DFT results

Compound & Case & Functional & Remark & Result \\
\hline
vacuum-separated ZrO2 (001) slab containing 6 cation planes and constructed from the antipolar orthorhombic structure (space group Pbca) & indexed to 10.1 Å × 5.3 Å × 5.1 Å, uncovered surfaces, 1 La for Zr and 1 H_i per 53 Å² of cell area, dopants in the outermost cation layer & r2SCAN+rVV10 & not checked against measurements; includes a lasting rearrangement of the host; the k-mesh can miss a band edge & vacuum level on the side nearer the dopants minus the valence band edge energy 6.61 eV; IP (far surface) 6.98 eV; electron affinity χ on the dopant side 2.73 eV; EA (far face) 3.11 eV; computed E_g (counting any surface states) 3.88 eV \\
vacuum-separated ZrO2 (001) slab containing 3 cation planes and constructed from the non-centrosymmetric orthorhombic structure (space group Pca2_1) & without surface passivation, polar axis along [001] & HSE06 on r2SCAN+rVV10 geometries & this method missed its lab check; it may have no barrier to the lower form; only metastable; the k-mesh can miss a band edge & IE from the bulk valence band edge (P⁺ face) 6.93 eV; ionisation energy I from bulk E_v at the surface with negative bound charge 9.38 eV \\
freestanding (111)-oriented monoclinic HfO2 (P21/c) thin film with a thickness of 6 cation layers & clean surfaces, 2 Gd substituting for Hf and 1 O vacancy per 49 Å² cell, dopants in the central layers & r2SCAN+rVV10 & not checked against measurements; the k-mesh can miss a band edge; 4f levels left out & higher of the two faces' vacuum levels minus the valence band edge energy 7.18 eV; ionisation energy I measured to the lower of the slab's two vacuum levels 6.94 eV; electron affinity E_ea of the termination with the higher vacuum energy 3.13 eV; electron affinity (EA) on the lower-vacuum-level side 2.89 eV; computed E_g (counting any surface states) 4.05 eV \\
a free-standing (010) film of 6 cation layers cut from antipolar orthorhombic (Pbca) Hf0.5Zr0.5O2 & indexed on a 10.0 × 5.2 × 5.1 Å cell, Hf and Zr in alternate planes, with 2 × (O replaced by 2 F) on each face per 51 Å² cell & one-shot HSE06 on r2SCAN+rVV10 orbitals and geometries & not checked against measurements; the k-mesh can miss a band edge & higher of the two faces' vacuum levels minus the valence band edge energy 9.00 eV; ionisation energy I measured to the lower of the slab's two vacuum levels 8.83 eV; electron affinity E_ea of the termination with the higher vacuum energy 3.45 eV; electron affinity (EA) on the lower-vacuum-level side 3.27 eV; computed E_g (counting any surface states) 5.56 eV \\
vacuum-separated HfO2 (210) slab containing 8 cation planes and constructed from the antipolar orthorhombic structure (space group Pbca) & hkl in the 10.0 × 5.2 × 5.0 Å cell setting, 3 H2O/73 Å² adsorbed on each face & r2SCAN+rVV10 & the same calculation in HSE06 missed its lab check; sensitive to the arrangement of H; the k-mesh can miss a band edge & bulk-referenced ionization potential (average of the two surfaces) 6.75 eV \\
freestanding AlN thin film with (0001) orientation and 6 cation layers derived from the wurtzite structure (P63mc) & 2×2 cell, with 1 × (Cl⁻ added on the positive face and H⁺ added on the negative face) per 33 Å² cell, faces named by its polarization as cut & r2SCAN+rVV10 & not checked against measurements; the film left that phase as it relaxed, and what it became depends on the search; sensitive to the arrangement of H; the k-mesh can miss a band edge & ionization energy I at the face with positive polarization charge 7.79 eV; ionisation energy I of the surface with negative bound charge 3.81 eV; EA of the positively polarized surface 5.17 eV; electron affinity of the negative polar surface 1.19 eV; computed E_g (counting any surface states) 2.62 eV \\